According to r²SCAN, beta-GaNaO₂ has a volumetric mass density of 3.95 g/cm^3, a signed distance to the hull of all other phases (positive above) of -118 meV/atom and a crystal binding energy relative to isolated atoms of 4.46 eV atom⁻¹. When it is measured, the density is 3.91 g/cm³ (β-NaFeO2 type).
At the r²SCAN level, Ru₃GdB₂ in P6/mmm shows a maximum local magnetic moment of 7.12 μ_B, a μ_0M_s of 0.96 T, a magnitude of the spin polarization at the Fermi level of 18 % and a FM stabilisation energy against the most favourable competing order of 19 meV per magnetic atom.
According to vdW-DF-cx, As₂S₃ in Cm has a formation enthalpy of -0.1 eV atom⁻¹. When As2S3 (amorphous) is measured, the formation enthalpy is -66.9 kJ/mol, or -0.139 eV/atom (298.15 K).
At the r²SCAN+rVV10 level, SnBr₂ in C222₁ shows a formation enthalpy of -0.8 eV atom⁻¹. When SnBr2 (Pnma) is measured, the formation enthalpy is -63.6 kcal/mol, or -0.919 eV/atom (single crystal, 298 K).